- TiVSi$_{4}$ (titanium vanadium silicide) (F222, orthorhombic): PET-MAD-S 1.6 (machine-learned potential) (remark: without LO-TO splitting) highest-frequency Γ mode without LO–TO splitting 461 cm-1
- SrPbHf$_{2}$O$_{6}$ (strontium lead hafnium oxide) (Amm2, orthorhombic): SevenNet-0 (machine-learned potential) (remark: without LO-TO splitting) highest-frequency Γ mode without LO–TO splitting 763 cm-1